First-principles data

harmonic transition-state theory on RPBE//rev-vdW-DF2 gives CH3CH2OH* → CH2CH2OH* + H* on Rh(111) with 2.5 Me-amd per nm² (1.57 nm² cell, Me-amd: N,N'-dimethylacetamidinate) a log10 of the reverse rate constant in s⁻¹ at 300 °C, per site at unit coverages of 11.3.